Q: What does PBE give for a (11-20)-oriented surface of PtZnAs2 (space group R3m) (8.0 Å thick)?
A: The density of states within about 0.2 eV of the Fermi level is 0.329 states/eV per atom.

Q: What does PBEsol give for a (11-20)-oriented surface of ordered MgS0.5Se0.5 (space group P3m1) (4.1 Å thick)?
A: The computed band gap is 3.0 eV.

Q: What does PBEsol give for ScAlO3 (scandium aluminate) (space group R3m)?
A: The lattice constant a is 3.209 Å and the lattice constant c is 17.47 Å.

Task: estimate the PBE+D3(BJ) result for a sheet of ZrSnS4 (space group P2/m) (1 layer).
Answer: ionization energy 6.5 eV

Q: What does LAK give for the Sb_As defect in AlGaNAs (space group P3m1) (sublattice concentration 1/9)?
A: The density of states within about 0.4 eV of the Fermi level is 0.122 states/eV per atom.

Q: What does PBEsol give for Si substituting for Ga in ThGa2 (space group P6/mmm) (under -0.75% of biaxial strain in the (0001) plane, 1 in 16) (remark: doubtful)?
A: The density of states within about 0.4 eV of the Fermi level is 0.493 states/eV per atom.

Task: estimate the HSE06 result for a (11-20)-oriented surface of wurtzite zinc telluride (space group P6_3mc) (6.5 Å thick).
Answer: ionization energy 6.0 eV
When ZnTe (cubic) is measured, the ionisation energy is 5.76 eV (298 K, photoelectric threshold).

Task: estimate the PBE result for a (001)-oriented surface of Hf5CN4 (space group I4/m) (9.1 Å thick).
Answer: mean distance to the nearest neighbour 2.182 Å, distance between the film's outermost nuclei 7.011 Å and shortest distance between two atoms 2.083 Å

Task: estimate the PBE result for NaMo3S3 (space group P63/m).
Answer: lattice constant a 8.522 Å, lattice constant c 4.432 Å, density 4.849 g/cm³, mean distance to the nearest neighbour 2.591 Å and shortest distance between two atoms 2.489 Å

Task: estimate the GFN1-xTB (tight binding) result for a neutral S-on-Ti antisite in TiMoS4 (space group P-6m2) (24-atom cell) (remark: doubtful: it relaxed to a cell whose proportions differ from the given one's by over 8%).
Answer: density of states within about 0.4 eV of the Fermi level 0.222 states/eV per atom

Q: What does PBEsol give for ordered Hf0.75Zr0.25O2 (space group I-42m)?
A: The formation energy is -3.5 eV per atom.

Q: What does PET-MAD-S 1.6 (machine-learned potential) give for Pd4Se (space group P-421c)?
A: The formation energy is -0.2 eV per atom.

Q: What does r2SCAN+rVV10 give for Nb substituting for Hf in HfTiTe4 (space group P-3m1) (1 in 4)?
A: The density of states within about 0.4 eV of the Fermi level is 0.381 states/eV per atom.

Q: What does r²SCAN give for ZrVZn (space group Imma)?
A: The density of states within about 0.4 eV of the Fermi level is 1.037 states/eV per atom.

Task: estimate the PBEsol result for the (001) surface of C49 TiSi2 (space group Cmcm) (10.6 Å film) (remark: doubtful: it includes the strain energy of another functional's geometry).
Answer: surface energy 1.8 J/m²

Task: estimate the r²SCAN result for a (11-20)-oriented surface of IrRu (space group R-3m) (6.7 Å thick).
Answer: work function 4.5 eV